First-principles data

A K-on-La substitution (KLa) (6-fold site) in La4O12Ti3 (space group R-3) (1 out of 8) was studied in r2SCAN meta-GGA, where its net spin moment of the cell equals 2 μB and its largest spin moment on one atom equals 0.200 μB.
Within DFT (PBEsol), a Rh-on-Ge substitution (RhGe) (site 2 of 2) in α-Ge3N4 (1 out of 12) is found to have a net spin moment of the cell of 1 μB and a largest spin moment on one atom of 0.400 μB.
Within DFT (PBEsol), a neutral C vacancy defect (VC) (site 2 of 6) in C3Si2Ti (space group Cm) (periodic cell with 48 atoms) is found to have a net spin moment of the cell of 1.997 μB and a largest spin moment on one atom of 0.359 μB.
A neutral Zn vacancy defect (VZn) (site 1 of 4) in ordered Mg0.125Zn0.875O (space group C2) (periodic cell with 32 atoms) was studied in DFT-LDA (remark: doubtful: the moment doesn't fit the electron count, so bands are partly filled on this k-mesh), where its net spin moment of the cell equals 1.594 μB and its largest spin moment on one atom equals 0.225 μB.
An In-on-Ge substitution (InGe) in GeS2 (space group P42/nmc) (1 out of 18) was studied in rVV10 (remark: doubtful), where its net spin moment of the cell equals 0.996 μB.
Within DFT (PBEsol), a Zn-on-Ni substitution (ZnNi) (site 2 of 3) in Fe2Ni3Pd3 (space group Pmmm) (1 out of 12) (remark: doubtful) is found to have a net spin moment of the cell of 35.84 μB.
A Sb-on-Te substitution (SbTe) (5-fold site) in CsRbTe3 (space group Cc) (1 out of 18) was studied in revPBE0, where its net spin moment of the cell equals 1 μB and its largest spin moment on one atom equals 0.302 μB.
Rh substituting for Cu in chalcopyrite CuGaS2 (space group I-42d) (1 in 8) was studied in HLE16, where its net spin moment of the cell equals 2.004 μB and its largest spin moment on one atom equals 1.340 μB.
Within WC, a neutral H interstitial (H_i) in ClLi (space group P63/mmc) (periodic cell with 48 atoms) is found to have a net spin moment of the cell of 1 μB and a largest spin moment on one atom of 0.215 μB.
Within HSEsol, Li substituting for Pt in L12 MnPt3 (space group Pm-3m) (1 in 24) (remark: doubtful: the cells may be in different spin or electronic states, so their differences needn't come from the stated change) is found to have a net spin moment of the cell of 37.64 μB.
Within DFT-LDA, a neutral Ba vacancy in BaOsO3 (space group Pm-3m) (35-atom cell) (remark: doubtful) is found to have a net spin moment of the cell of 0.000 μB.
Within r2SCAN meta-GGA, a Sn-on-Ni substitution (SnNi) in InNiO3 (space group R3c) (1 out of 8) (remark: doubtful) is found to have a net spin moment of the cell of 7.999 μB.
A Nb-on-Ge substitution (NbGe) in CdGeP2 chalcopyrite (1 out of 8) was studied in DFT (PBEsol), where its net spin moment of the cell equals 1 μB and its largest spin moment on one atom equals 0.462 μB.
Within DFT (PBEsol), an Al-on-Zn substitution (AlZn) in pyrite-type O2Zn (1 out of 16) is found to have a net spin moment of the cell of 1 μB and a largest spin moment on one atom of 0.054 μB.
Within r2SCAN meta-GGA, a neutral Sb vacancy in In4P3Sb (space group R3m) (32-atom cell) (remark: doubtful) is found to have a net spin moment of the cell of 0.481 μB and a largest spin moment on one atom of 0.045 μB.
A Br-on-O substitution (BrO) (6-fold site) in HfO8Sr6 (space group Fm-3m) (12.5% Br doping) was studied in DFT (PBEsol), where its net spin moment of the cell equals 0.984 μB and its largest spin moment on one atom equals 0.018 μB.
A Hg-on-Ga substitution (HgGa) in ordered In0.75Ga0.25Se (space group Pmm2) (1 out of 4) was studied in HSE06+D3(BJ) (remark: doubtful), where its net spin moment of the cell equals 0.500 μB and its largest spin moment on one atom equals 0.048 μB.
Within rVV10, a Sb-on-Ta substitution (SbTa) (site 2 of 2) in CrSe8Ta3 (space group P-6m2) (1 out of 9) (remark: not the ground state; doubtful) is found to have a net spin moment of the cell of 7.859 μB.
Within mTASK, Mn substituting for Ge in thortveitite-type In2Ge2O7 (space group C2/m) (1 in 6) is found to have a net spin moment of the cell of 3 μB and a largest spin moment on one atom of 2.980 μB.
A neutral P vacancy in K2CuP (space group Cmcm) (32-atom cell) was studied in BLYP+D3(BJ) (remark: doubtful), where its net spin moment of the cell equals 0.072 μB and its largest spin moment on one atom equals 0.007 μB.
A Zr-on-Cd substitution (ZrCd) in zinc-blende CdTe (1 out of 16) was studied in r2SCAN+rVV10 (remark: doubtful: the moment doesn't fit the electron count, so bands are partly filled on this k-mesh), where its net spin moment of the cell equals 1.75 μB and its largest spin moment on one atom equals 1.074 μB.
Within r2SCAN meta-GGA, a Hf-on-Nb substitution (HfNb) in K2NbO6Ta (space group I4mm) (1 out of 4) (remark: doubtful: the moment doesn't fit the electron count, so bands are partly filled on this k-mesh) is found to have a net spin moment of the cell of 0.756 μB and a largest spin moment on one atom of 0.047 μB.
A Te-on-Cu substitution (TeCu) in 2H delafossite AlCuO2 (1 out of 8) was studied in MS0 (remark: doubtful), where its net spin moment of the cell equals 0.126 μB and its largest spin moment on one atom equals 0.029 μB.
Within optB86b-vdW, an As-on-S substitution (AsS) in Al2BaS2Se2 (space group Cccm) (1 out of 8) is found to have a net spin moment of the cell of 1.001 μB and a largest spin moment on one atom of 0.319 μB.